Q: What does r2SCAN give for CuSn2Sb3 in Cc?
A: The volume is 32 Å³/atom.

Task: estimate the HSE06 result for Ga$_2$Sb$_4$N$_3$P$_3$ in P3m1, trigonal (with the lattice vectors of Ga$_2$Al$_4$N$_3$P$_3$).
Answer: density of states within about 0.4 eV of the Fermi level 0.233 states/eV per atom

Q: What does SevenNet-0 (machine-learned potential) give for Ti2Pd2Co2ZnAl in P-4m2?
A: The elastic constant C44 is 50.11 GPa, the Poisson's ratio (Hill average) is 0.410, the longitudinal speed of sound in a polycrystal is 5.001 km/s, the transverse speed of sound in a polycrystal is 1.956 km/s and the elastic Debye temperature is 276.0 K.

Q: What does MACE-MPA-0 (machine-learned potential) give for Au$_2$Pd$_3$NiIn$_2$ in Amm2, orthorhombic?
A: The bulk modulus is 124 GPa.

Task: estimate the PBEsol result for H8Zn3P2O12 in P21/c.
Answer: calculated band gap 4.0 eV

Q: What does PET-OMAD-S+D3(BJ) (machine-learned potential) give for Ag$_2$HgGeS$_4$ in I$\bar{4}$2m, tetragonal (remark: without LO-TO splitting)?
A: The highest zone-center phonon is 377 cm-1.

Q: What does rev-vdW-DF2 give for Au$_2$GeO$_3$ in P2$_1$/m, monoclinic?
A: The density of states within about 0.4 eV of the Fermi level is 0.160 states/eV per atom.

Q: What does HISS+SOC give for C$_4$H$_4$GaI$_3$N$_2$ in P$\bar{1}$, triclinic ((010)-plane biaxial strain: -1.2%)?
A: The calculated smallest direct gap is 3.558 eV.